DFT-r2SCAN gives the lithium zinc sulfide Li$_2$ZnS$_2$ (#156) a ΔE$_f$ of -1.26 eV per atom.

DFT-r2SCAN predicts that Pd(IO$_3$)$_2$ (#2) has a ΔE$_f$ of -0.27 eV per atom.

r2SCAN+rVV10 gives the thallium copper hafnium sulfide TlCuHfS$_3$ (#63) a ΔE$_f$ of -1.17 eV per atom.

r2SCAN+rVV10 gives the cesium ruthenium iridium phosphide Cs$_2$Ru$_3$Ir$_3$P$_5$ (#119) a ΔE$_f$ of -0.66 eV per atom.

r2SCAN+rVV10 predicts that BiSnTe (P3m1) has a ΔE$_f$ of -0.17 eV per atom.

DFT-r2SCAN predicts that the Cs-Pd-Hg compound CsPd$_3$Hg$_5$ (#191) has a ΔE$_f$ of -0.28 eV per atom.

r2SCAN+rVV10 predicts that InGa(BO$_3$)$_2$ (#148) has a ΔE$_f$ of -2.37 eV per atom.

DFT-r2SCAN predicts that GdPd2Al3 (P6/mmm) has a ΔE$_f$ of -0.88 eV per atom.

DFT-r2SCAN gives the Ba-Pt-Au compound Ba$_4$Pt$_3$Au (#164) a ΔE$_f$ of -0.86 eV per atom.

DFT-PBE predicts that the Ac-Ir compound AcIr (#221) has a ΔE$_f$ of -0.40 eV per atom.

DFT-PBE gives the lithium magnesium silicide LiMg$_2$Si (#225) a ΔE$_f$ of -0.04 eV per atom.

r2SCAN+rVV10 predicts that CsErSiS$_4$ (#19) has a ΔE$_f$ of -1.68 eV per atom.

DFT-r2SCAN predicts that Lu$_2$OF$_4$ (#51) has a ΔE$_f$ of -4.17 eV per atom.

r2SCAN+rVV10 predicts that CeZr2Sb (Cmcm) has a ΔE$_f$ of -0.69 eV per atom.

r2SCAN+rVV10 predicts that the nickel thorium telluride NiThTe (#164) has a ΔE$_f$ of -0.73 eV per atom.

DFT-r2SCAN predicts that the Ta-Be compound Ta$_2$Be (#140) has a ΔE$_f$ of -0.19 eV per atom.